Simulation summary

Task: estimate the GGA-PBEsol result for cubic Be4TiV [F-43m] (+0.8% isotropic strain within the (110) plane).
Answer: density 3.582 g/cm³, mean distance to the nearest neighbour 2.339 Å, shortest distance from V to its first shell of neighbours 2.598 Å, longest distance from V to its first shell of neighbours 2.743 Å and strain normal to the (110) plane -0.393 %